LDA predicts that the (100) surface of tetragonal YC2 [I4/mmm, no. 139] (9.1 Å thick) (remark: doubtful) has a near-Fermi-level density of states (DOS, window half-width ≈ 0.2 eV) of 0.328 states/eV per atom.

WC gives the (11-20) surface of rhombohedral Si3C [R3m, no. 160] (4.9 Å thick) a near-Fermi-level density of states (DOS, window half-width ≈ 0.2 eV) of 0.376 states/eV per atom.

r²SCAN predicts that the (010) surface of monoclinic Ti2BC [P21/m, no. 11] (9.1 Å thick) has a near-Fermi-level density of states (DOS, window half-width ≈ 0.2 eV) of 0.465 states/eV per atom.

GGA-PBE predicts that the (001) surface of TiSiGe [P2/c] (12.0 Å film) has a near-Fermi-level density of states (DOS, window half-width ≈ 0.2 eV) of 0.570 states/eV per atom.

GGA-PBE predicts that a (001) film of YSb (around 12 Å in thickness) has a near-Fermi-level density of states (DOS, window half-width ≈ 0.2 eV) of 0.139 states/eV per atom.

LDA predicts that orthorhombic AgCu2Sn [Cmcm, no. 63] (remark: doubtful) has a near-Fermi-level density of states (DOS, window half-width ≈ 0.2 eV) of 0.277 states/eV per atom.

r²SCAN gives orthorhombic Nb2WCN2 [Amm2, no. 38] a near-Fermi-level density of states (DOS, window half-width ≈ 0.2 eV) of 0.153 states/eV per atom.

GGA-PBE predicts that the (100) surface of orthorhombic VW [Cmmm, no. 65] (7.7 Å thick) has a near-Fermi-level density of states (DOS, window half-width ≈ 0.2 eV) of 1.504 states/eV per atom.

PBE+D3(BJ) gives a sheet of hexagonal NbS2 [P63/mmc, no. 194] (3 layers thick) a near-Fermi-level density of states (DOS, window half-width ≈ 0.2 eV) of 0.833 states/eV per atom.

WC predicts that hexagonal AgAl [P-6m2, no. 187] has a near-Fermi-level density of states (DOS, window half-width ≈ 0.2 eV) of 0.240 states/eV per atom and a Fermi velocity averaged over the Fermi surface of 9.995 10⁵ m/s.

PW91 gives the (010) surface of orthorhombic Ta3CN2 [Amm2, no. 38] (4.6 Å thick) a near-Fermi-level density of states (DOS, window half-width ≈ 0.2 eV) of 1.067 states/eV per atom.

GGA-PBEsol predicts that the (110) surface of bcc Fe [Im-3m] (16.0 Å film) has a near-Fermi-level density of states (DOS, window half-width ≈ 0.2 eV) of 1.048 states/eV per atom, a spin polarization around the Fermi energy of 22.96 % and a largest atomic spin magnetic moment of 2.557 Bohr magnetons.